DFT results

Al5InN4As2 (No. 146), B_Al defect (site 2 of 3), 1 of 10 replaced
functional: r²SCAN-L
remark: doubtful: it includes the strain energy of another functional's geometry
substitution energy: 3.18 eV

C15 Co2Nb, Zr_Co defect, 25% Zr-doped
functional: LDA
DOS within ~0.4 eV of EF: 1.282 states/eV per atom